First-principles data

When intermetallic HfScAl (space group P63/mmc) is calculated with HSE06, the bulk modulus K is 94 GPa.
When Ru2AgCu5 (space group P3m1) is calculated with PET-OMat-S (machine-learned potential), the bulk modulus K is 164 GPa.
When SrPdGe3 (strontium palladium germanide) (space group I4mm) is calculated with HSE06, the bulk modulus K is 78 GPa.
We ran PET-OMat-S (machine-learned potential) on Al7P4Sb3 (space group R3) and found that its bulk modulus K is 65 GPa.